| Formula | Space group | System | Method | Calculated band gap [eV] |
|---|---|---|---|---|
| KCu4As2 | R-3m | (0001) biaxial strain, ε∥ = +3%, ε⊥ = 0 | PBE | 0.00 |